formula	case	functional	remark	result
Mo(110) with 3.6 I per nm² on its terrace	etch step *MoI2 + *I → MoI3(g) (the Mo is an adatom, and takes I from the terrace), 1.12 nm² cell	rev-vdW-DF2//r2SCAN+rVV10	not checked against measurements; another form of the site takes a further ligand with no barrier; the open-shell product is less sure	reaction energy including product desorption 6.73 eV
surface reaction CH2C(O)CHC(CH2)O(ads) + O(ads) → CH2C(O)CHC(CH)O(ads) + OH(ads) on Ru(0001)	-	rev-vdW-DF2	not checked against measurements	reaction energy at infinite separation of the adsorbed species 1.16 eV
amorphous SiO2 with a methylated surface, used as a model of SiOCH, having 2.8 Si-CH3 and 1.4 OH per square nanometer	reaction O-H* + Ru(acac)3 → O-Ru(acac)2* + Hacac (Ru(acac)3 = tris(acetylacetonato)ruthenium) at a full inhibitor layer of (dimethylamino)trimethylsilane (bound by SiMe3(NMe2) + H* → SiC3H9* + C2H7N; 0.7 per nm²), slab cell with a surface area of 1.45 nm²	r2SCAN+rVV10	not checked against measurements; one patch of a glass that a learned potential made; the slab may have a lower form	ΔE_rxn (separated reactants → adsorbed products) 0.61 eV